Simulation summary

| Formula | Symmetry | Case | Theory | Remark | Result |
|---|---|---|---|---|---|
| gaseous RuCp(allyl)(CO) | - | name: (allyl)(carbonyl)(cyclopentadienyl)ruthenium | r²SCAN-D4//ωB97X-D3(BJ) | not checked against measurements | first vertical ionization energy 7.68 eV; AIE 7.14 eV |
| amorphous indium zinc oxide with an atomic In:Zn ratio of 5:1 | - | O atom (neighbours In at 2.10 Å (which has 5 O), In at 2.25 Å (4 O), In at 2.41 Å (6 O), In at 2.42 Å (6 O); 2.83 Å from the defect) at an O vacancy (charge +1; the missing O was bonded to 3 In; nearest metals In at 2.1 Å, In at 2.5 Å, In at 2.6 Å, In at 3.1 Å and In at 3.3 Å) | LAK on r²SCAN geometries | not checked against measurements; a learned potential made the glass; it may ionize in a larger cell; this form is never the stable one in HSE06 | ¹⁷O Fermi contact term -81.0 MHz; principal ¹⁷O HFCC (smallest in magnitude) -67.0 MHz; principal ¹⁷O HFCC (middle in magnitude) -67.0 MHz; ¹⁷O hyperfine coupling A_zz (largest-magnitude principal value) -109 MHz |
| O–P bond cleavage in adsorbed PO on Ir(211), leaving O* and P* | - | - | RPBE//rev-vdW-DF2 | - | activation energy (E_a) relative to the adsorbed reactant state 0.99 eV |
| LaZn2 | Imma | r2SCAN structure, axes a < c < b | r²SCAN+SOC + Boltzmann transport with a constant mean free path | the same calculation in r2SCAN missed its lab check | 1/(e·abs(mean R_H)) at 295 K 7.27 ×10²² cm⁻³; Hall mobility per nm of mean free path at 295 K 0.590 cm²/(V s) |
| H-passivated Si₀.₅Ge₀.₅(100)-2×1 surface with one H atom per dimer atom | - | band of the Mo-Cl stretch of Cl bonded to Mo (mixed with the skeletal bend at Mo bonded to Cl, two O and Si; one mode per cell) at the reacting site after the step Si-H* + MoO2Cl2 → Si-MoO2Cl* + HCl, A_cell = 1.2 nm² | rev-vdW-DF2 | one random arrangement of the alloy; the product may have lower forms | harm. freq. 415 cm⁻¹ |
| one iron atom on free-standing graphene with a single carbon vacancy whose 3 rim atoms are replaced by nitrogen | - | - | RPBE on r²SCAN+rVV10 geometries | the same calculation in r2SCAN+rVV10 missed its lab check | adsorption energy at the most stable site, relative to the isolated atom (positive = bound) 3.79 eV; transition-state energy for penetration relative to the free atom -2.02 eV; ΔE at the most stable site, relative to an adatom on the defect-free sheet -3.82 eV; energy change from an adatom on the pristine sheet to the transition state for crossing the sheet -2.04 eV |
| trisilylamine adsorbed on bare NiAl(110) | - | adsorbed as the whole molecule, 1.08 per square nanometre | r²SCAN+rVV10 | at best metastable, as a reacted form is lower in r2SCAN+rVV10 | E_def(surface) 0.00 eV; deformation energy of the adsorbate 0.07 eV; adsorbate-slab interaction energy, excluding deformation energies -0.59 eV; E_ads,nl (nonlocal dispersion part of the adsorption energy) -0.39 eV |
| Heusler Ru₂NbAl | - | crystal structure from r2SCAN | LAK + Boltzmann transport with a constant mean free path | the same calculation in r2SCAN missed its lab check; its Fermi surface is small, so slight doping could change this greatly; it has a gap, or nearly one, in some functional, so may be no metal | 1/(e·abs(mean R_H)) at 295 K 0.0665 ×10²² cm⁻³; Hall mobility per nm of mean free path at 295 K 2.06 cm²/(V s) |
| gas-phase dissociation Ga(NEtMe)2 → Ga(NEtMe) + NEtMe | - | - | r²SCAN-D4//ωB97X-D3(BJ) | not checked against measurements | energy required to break the bond at T = 0 K 1.01 eV |
| polar orthorhombic HfO₂ whose cation sites are 6.25% Y and 6.25% Sc, with 3.12% of the O sites vacant to compensate | - | stress-free, Hf₂₈Y₂Sc₂O₆₂ SQS supercell, one configuration | LDA | not checked against measurements | mean optical dielectric constant 5.04 |
| gas-phase reaction W(C₆H₆)⁻ → W⁻ + C₆H₆ | - | - | ωB97M-V//ωB97X-D3(BJ) | not checked against measurements; a ground state's spin is unsure | dissociation energy at 0 K 1.69 eV |
| TiCl₄ adsorbed on GaN(101̄0), with one F on each top Ga and one H on each top N | - | adsorbed as the whole molecule, 1.01 per square nanometre | r²SCAN+rVV10 | at best metastable, as a reacted form is lower in r2SCAN+rVV10 | adsorbate charge state from Bader charge analysis (net charge, electron gain negative) 0.02 e; change in vacuum level on adsorption 0.54 eV |
| Mo(NtBu)2(NMe2)2 adsorbed on bare Cu2O(111) | - | adsorbed as the whole molecule, 0.81 per square nanometre | r²SCAN+rVV10 | - | adsorbate charge state from Bader charge analysis (net charge, electron gain negative) 0.16 e; change in vacuum level on adsorption -1.35 eV |
| pseudomorphic Fe film on Ru(0001) | - | - | rev-vdW-DF2 | the same calculation in r2SCAN+rVV10 missed its lab check on wetting; a layer relaxed to another structure in this method | ΔE per atom for adding monolayer 2 from unstrained bulk metal 0.05 eV; ΔE per atom for adding monolayer 3 from unstrained bulk metal 0.24 eV |
| hexafluoroacetylacetone (enol) adsorbed on Si(100)-(2×1), with one OH and one H on each dimer, and every OH on the same side of the row | - | adsorbed as the whole molecule, 0.85 per square nanometre | RPBE-D3//r²SCAN+rVV10 | not checked against measurements; at best metastable, as a reacted form is lower in r2SCAN+rVV10 | binding energy to the surface (negative if bound) -0.50 eV |
| gas-phase reaction cyclo[C(CH3)(SiH3)CHCHCHCH] → cyclo[C(SiH3)CHCHCHCH] + CH3 | - | - | rev-vdW-DF2//PBE0-D3(BJ) | not checked against measurements | Δ_rH(298 K) 298.8 kJ/mol |
| amorphous indium gallium zinc oxide with an atomic ratio of In:Ga:Zn = 5:1:3 | - | O atom (bonded to 3 In; 3.81 Å from the defect) at an O vacancy holding two H (charge 0; as two H on metals; the missing O was bonded to 3 In and 1 Zn; nearest metals In at 1.9 Å, In at 2.5 Å, In at 2.5 Å, Zn at 2.6 Å and In at 3.6 Å) | LAK on r²SCAN geometries | such values missed their lab check; a learned potential made the glass | electric quadrupole coupling constant C_Q of the O-17 nucleus 4.02 MHz |
| gas-phase dissociative electron attachment e⁻ + AsH(NMe2) → As(NMe2)⁻ + H | - | - | ωB97M-V//ωB97X-D3(BJ) | not checked against measurements | thermodynamic threshold (T = 0 K) 2.08 eV |
| monoclinic HfO₂ | P2₁/c | F-H pair (Fᵢ–Hᵢ), charge +1, C1 symmetry, local vibrational mode: the 3rd highest of 3, a bend or wag of H across its bond to O | HSE06 at r²SCAN's lattice | may lie within the host's longitudinal optical band | harm. freq. 874 cm⁻¹ |
| Al₂O₃ glass | - | reaction Al-O + H2O → Al-OH + H-O of one molecule with one Al-O bond, scission of a representative 1.79 Å bond, with 4 O around the attacked aluminum and 3 Al around the leaving oxygen, whose other bonds lie 125° and 134° from it | r²SCAN+rVV10 | barely checked against measurements; a learned potential made the glass; other bonds change too; probably about 0.2 eV too low, to judge by coupled cluster on molecules; the search is unsure in glasses with a metal; includes the molecule's move from another atom, where it may react more easily; the attacked bond doesn't fully break | activation barrier ΔE‡ referenced to the molecule's most stable precursor state at the bond 2.04 eV |
| bare Rh(111) slab | - | O atom (bonded to H and O) of intact adsorbed H2O2, coverage = 1.01/nm2 | r²SCAN on r²SCAN+rVV10 geometries | at best metastable, as a reacted form is lower | net Bader charge of the oxygen atom in the ground state -0.59 e; final-state Bader charge of O, including the core-hole charge -0.52 e; core-hole-induced increase in the adsorbate's Bader electron count (overestimates CT) 0.82 |
| reaction CuCl* → Cu* + Cl* on Al-terminated θ-CuAl2(001) precovered with 4.1 CH3 per nm² | - | lateral cell area: 1.46 nm² | harmonic transition-state theory on r²SCAN+rVV10//rev-vdW-DF2 | the same calculation in rev-vdW-DF2 missed its lab check on clean surfaces' barriers; the surface itself rearranges; an adsorbed state may be short-lived; it may split as it lands; no saddle, as the path falls straight to the products | log10 k_fwd (s⁻¹) at 200 °C 10.9; log10 k_fwd (s⁻¹) at 300 °C 11.2; log10 k_fwd (s⁻¹) at 400 °C 11.4 |
| gas-phase reaction P(NEtMe)3 → PH(NEtMe)2 + MeN=CHMe | - | - | transition-state theory on r²SCAN-D4//PBE0-D3(BJ) | not checked against measurements | log10(k∞/s⁻¹) at 200 °C -13.6; log10(k∞/s⁻¹) at 300 °C -8.8; log10(k∞/s⁻¹) at 400 °C -5.5 |
| amorphous In-Ga oxide (In:Ga = 1:5) | - | In atom (bonded to 6 O; 3.87 Å from the defect) at an O vacancy holding one H (charge +1; as H on metal; the missing O was bonded to 1 In and 3 Ga; nearest metals Ga at 2.0 Å, In at 2.3 Å, Ga at 2.4 Å, Ga at 2.9 Å and In at 3.6 Å) | r²SCAN | not checked against measurements; a learned potential made the glass; without the cell's charged background, about 0.2 eV higher per unit of positive charge; with the core hole its sign may differ | In 1s binding energy shift in the initial-state approximation, relative to the In mean in the pristine film 0.01 eV; In 1s BE shift (initial state only, same atom, defective minus pristine) 0.05 eV |
| tetragonal BaTiO₃ | - | P dopant on an O site (PO), substitutional site 1b, coordination number 2 with Ti ligands, mean bond length at the site 2.05 Å | r²SCAN with HSE06 band edges | the perfect host is probably unstable at 0 K; the host's gap is unsure; this method missed its lab check | (3+/-) CTL above the VBM 2.48 eV; (3+/-) CTL below the CBM 0.83 eV |
| wurtzite ZnO | P6₃mc | Cu dopant on a Zn site (CuZn), charge +1, spin 1, about C1 symmetry, nucleus: Zn with 4 O at 1.95 to 2.04 Å, 3.27 Å from the atom with the most spin | DD-PBE0 on HSE06 geometries | - | eQV_zz/h (⁶⁷Zn) 12.1 MHz; spin density integrated over the atom's Voronoi cell 0.005 electrons |
| F atom elimination from VOF₃ upon gas-phase electron capture to leave the VOF₂⁻ anion | - | - | r²SCAN-D4//ωB97X-D3(BJ) | not checked against measurements | thermodynamic threshold (T = 0 K) 3.43 eV |
| gas-phase reaction Ga(dmap)3 + H2O → Ga(OH)(dmap)2 + Hdmap | - | dmap: 1-dimethylamino-2-propoxo | ωB97M(2)//PBE0-D3(BJ) | not checked against measurements | ΔH_rxn at 298 K -1.3 kJ/mol |
| reaction Ru(EtCp)* → Ru* + (EtCp)* on Ru(0001) | - | - | RPBE//rev-vdW-DF2 | this method puts whole depositions too far uphill | reaction energy at infinite separation of the adsorbed species 0.78 eV |
| gaseous Al(NMe2)2 | - | - | PBE0-D3(BJ) | - | Al-L bond length (L bound through N) 1.789 Å; IAO charge on the central Al 0.76 e; QTAIM atomic charge q(Al) at the central atom 1.62 e |
| the aqueous oxidation of the Ge-H bond of Ge(SiH3)F2-H (a cluster model of SiGe) by H2O2 | - | 3 further explicit waters, etchant at 1 mol/L, multistep oxidation | ωB97M-V/SMD//B3LYP-D4 | this method missed its lab check | Gibbs free energy of association of the separated reactants into the reactant complex at 25 °C 20.1 kJ/mol; ΔG of the adduct intermediate with respect to the separate reactants at 25 °C 45.7 kJ/mol; G_rel of the product complex (25 °C, reference: infinitely separated reactants) -365.5 kJ/mol |
| gaseous WOF2 | - | name: difluorooxotungsten | binary-encounter-Bethe (BEB) theory on Hartree-Fock orbitals with an ωB97M-V threshold | not checked against measurements; Hartree-Fock's electronic state may differ from DFT's | σ_ion (total, electron impact, 10 eV) 0.0727 Å²; σ_ion (total, electron impact, 12 eV) 0.357 Å²; σ_ion (total, electron impact, 15 eV) 0.746 Å²; σ_ion (total, electron impact, 20 eV) 1.76 Å²; σ_ion (total, electron impact, 30 eV) 3.92 Å²; σ_ion (total, electron impact, 50 eV) 6.03 Å² |